Computed values

## SiO2 on Si0.75Ge0.25(110) pseudomorphic to Si, O atom (bonded to 2 Si at 1.61 Å with an angle of 142°; 4.1 Å from the defect's centre; 3.6 Å into the amorphous SiO2 from the interface) at a Si dangling bond (backed by three O) (charge 0; spin moment 1 μB; 4.3 Å into the amorphous SiO2 from the interface) in a stack
r2SCAN ΔSCF on HSE06 geometries results
remark: atoms' shifts narrowly missed their lab check; one small model of the interface; the mean of any spin-split line
EB(O 1s, with defect) − EB(O 1s, same atom without defect): 0.00 eV

## amorphous Si3N4 with 4.3×10¹⁴ cm⁻² NH2 and 4.3×10¹⁴ cm⁻² NH, reaction N-H* + Ru(EtCp)2 → N-Ru(EtCp)* + EtCpH (Ru(EtCp)2 = bis(ethylcyclopentadienyl)ruthenium) at a full inhibitor layer of HCOOH (bound by HCOOH + NH2* → CHO2* + NH3; 4.3 per nm²), less one molecule per cell,, A = 1.16 nm², P = 10 Pa
transition-state theory on r2SCAN+rVV10 results
remark: not checked against measurements; an unconfirmed saddle; its edge-sharing tetrahedra may be unusually reactive; one patch of a glass that a learned potential made; the slab has a lower form; with estimated vibrations
decadic logarithm of the reverse reaction rate constant, k in s⁻¹, at 250 °C: 3.9
log10 of the probability of reaction per gas-surface collision at 250 °C: -23.7

## m-HfO2, interstitial C, charge +2, C1 symmetry, local vibrational mode: the 3rd highest of 3, mostly of atoms other than the defect's C
HSE06 at r2SCAN's lattice results
remark: its lab check passed, but had no case like this; may lie within the host's longitudinal optical band
vibrational frequency in the harmonic approximation: 856 cm^-1

## vapor-phase elimination of atomic O from PtO(OH) to give Pt(OH)
PBE0-D3(BJ)//ωB97X-D3(BJ) results
remark: not checked against measurements
bond strength (BDE, 0 K): 4.31 eV